- MnFe<sub>3</sub> (P2/m, monoclinic), applied [001]–[010] shear of +2.25%: PET-OMat-S (machine-learned potential) energy relative to the unstrained cell 1.855 meV/atom, shear stress 2.360 GPa
- KLaSiS4 (P21/m), -0.5% uniaxial strain along [100]: DFT (PBEsol) energy relative to the unstrained cell 0.089 meV/atom, uniaxial stress, positive in tension -0.181 GPa
- CrTiCN (Pmmm, orthorhombic), applied [010]–[001] shear of +1.5%: MACE-MPA-0 (machine-learned potential) energy relative to the unstrained cell 0.635 meV/atom, shear stress 1.512 GPa
- wurtzite HgS (P6<sub>3</sub>mc, hexagonal), uniaxial strain ∥ [11-20]: -2.4%: DFT (PBE) energy relative to the unstrained cell 2.117 meV/atom, uniaxial stress, positive in tension -1.033 GPa
- CoNi<sub>4</sub>Si<sub>10</sub> (R-3m, rhombohedral), uniaxial strain ∥ [0001]: +1%: GFN1-xTB (tight binding) energy relative to the unstrained cell 0.292 meV/atom, uniaxial stress, positive in tension 0.575 GPa
- Ba<sub>3</sub>SrSn<sub>4</sub>O<sub>12</sub> (Pmm2, orthorhombic), uniaxial strain ∥ [100]: -2.4%: rigid-ion Morse (force field) (remark: doubtful) energy relative to the unstrained cell 6.106 meV/atom, uniaxial stress, positive in tension -5.926 GPa
- stannite-type Cu<sub>2</sub>ZnGeSe<sub>4</sub>, under biaxial strain of -1.5% in the (001) plane: DFT (PBEsol) energy relative to the unstrained cell 2.499 meV/atom, mean in-plane stress, positive in tension -1.217 GPa
- Ag<sub>2</sub>CuSn (Pmm2, orthorhombic), under biaxial strain of -0.8% in the (001) plane: PET-OMAD-S (machine-learned potential) energy relative to the unstrained cell 0.897 meV/atom, mean in-plane stress, positive in tension -0.874 GPa